Computed values

Compound	Space group	System	Theory	Remark	Result
TiWCo₄Al₂	P4/mmm, no. 123	1:1 superlattice	rSCAN	-	total magnetic moment per atom 0.50 μ_B/atom
Ag2AlInTe4	I-4	1 + 1 superlattice	MACE-MPA-0 (machine-learned potential)	-	bulk modulus K 37 GPa
Ni2GeSi	Pmc21	-	r2SCAN meta-GGA	doubtful: it includes the strain energy of another functional's geometry	formation energy per atom -0.35 eV/atom
InGaSSe	-	sheet, 2L, parallel, top-layer Se over bottom-layer S	DFT-LDA	doubtful	ionization energy 5.94 eV